Computed values

In4NP2As (P3m1)
functional: r2SCAN
unit-cell parameter a: 4.052 Å
lattice parameter c: 13.34 Å
mass density: 5.343 g/cc
average distance from each atom to its closest neighbor: 2.425 Å

AlTlCs2Cl6 (Fm-3m), +1.5% biaxial strain in the (111) plane
functional: HSE06
remark: doubtful
conduction-band effective mass: 0.45 m_0

CuAsSe4 (I-4)
functional: PBEsol
mean atomic volume: 24 Å3/atom

Al4CO4 (Cmc2_1)
functional: HSE06+BSE
spectral reflectance at 589 nm: 9.871 %
real part of the complex refractive index at 589 nm: 1.916
measured: Al4CO4 (orthorhombic): refractive index = 2.01 (at 589 nm, greatest principal value)